Computed values

Q: What does BEEF-vdW + harmonic transition-state theory on rescaled rev-vdW-DF2 geometries and vibrations give for inward diffusion of F at the Al-terminated γ-TiAl(110) surface (indices of the four-atom cell, 1.5 F atoms/nm², from its most stable site on the surface to that up to 2.15 Å deep) (remark: not checked against measurements)?
A: The base-10 logarithm of the rate constant in s⁻¹ at 200 °C is -17.6, the base-10 logarithm of the rate constant in s⁻¹ at 300 °C is -12.4 and the base-10 logarithm of the rate constant in s⁻¹ at 400 °C is -8.7.